DFT results

Task: estimate the HSE06 result for C on O's site next to Y on Hf's site in monoclinic HfO2 (P21/c) (charge 0, spin 1/2, on the O site with 3 Hf at a mean 2.08 Å, about C1 symmetry, nucleus: Hf with 7 O at 2.05 to 2.22 Å, 3.09 Å from the atom with the most spin) (remark: the isotropic part lacks core polarization).
Answer: isotropic component of the ¹⁷⁷Hf hyperfine tensor 12.1 MHz and dipolar ¹⁷⁷Hf hyperfine coupling constant T (A∥ = a$_{iso}$ + 2T) 0.83 MHz